DFT results

Crystal & Symmetry & Case & Theory & Result \\
\hline
Ag2WSe4 & I-42m & - & vdW-DF-cx & density 6.56 g/cm³; energy above competing phases 135 meV/atom \\
Mn3FeAl4 & P4/mmm & (103) surface & r2SCAN & work function 4.46 eV \\
La4Ti3O12 & R-3 & - & PBEsol & shear modulus 77 GPa; Young's modulus 200 GPa \\
CaThNb2O8 & C2 & - & r²SCAN, quasi-harmonic to first order & mean linear thermal expansion at 300 K by r2SCAN 12.5 10⁻⁶/K; mean linear thermal expansion from 300 to 1000 K by r2SCAN 13.6 10⁻⁶/K; mean Grüneisen parameter at 300 K by r2SCAN 1.79; thermal pressure coefficient at 300 K by r2SCAN 4.35 MPa/K \\
Cs6RbP & C2/c & - & r2SCAN & calculated band gap 0.00 eV \\
V2B & I4/mcm & - & r2SCAN & volume 10.4 Å³/atom \\
LaCuO3 & Pm-3m & - & r²SCAN+U & largest atomic moment 0.77 μB; magnetisation 0.00 T; lead of parallel spins over the best other order -137 meV per magnetic atom \\
MgZr8 & I4/mmm & - & r²SCAN, with independent particles & film's extinction coefficient k at 193 nm 1.83; film's refractive index n at 193 nm 0.85; thickness for an optical density of 3 at 193 nm 63 nm \\
CaSn2As2 & R-3m & - & r²SCAN+rVV10, from the Fermi surface & mean plasma frequency 0.96 eV \\
In5PbSb3Te & P1 & temperature: 300, mass of: Pb, mass: 118.7 & Boltzmann equation in r²SCAN+rVV10, with Pb's mass set to 118.7 & mean width of the phonons, as a share of their frequency, at 300 K by the Boltzmann equation in r2SCAN, with one element's mass changed 1.78 %; share of the lattice thermal conductivity that is tunnelling between modes at 300 K by the Boltzmann equation in r2SCAN, with one element's mass changed 2.63 %; share of the heat-carrying phonons' scattering that is by four-phonon collisions at 300 K by the Boltzmann equation in r2SCAN, with one element's mass changed 21.4 %; free path beyond which half of the heat is carried at 300 K by the Boltzmann equation in r2SCAN, with one element's mass changed 130.7 nm \\
Mg2SnGeP4 & I-4 & - & HSE06 & magnetic moment 0.00 μB/atom \\
Fe3Se4S2 & Pm & - & r2SCAN & lattice thermal conductivity in its best direction at 300 K by the Boltzmann equation in r2SCAN 24.70 W/(m K) \\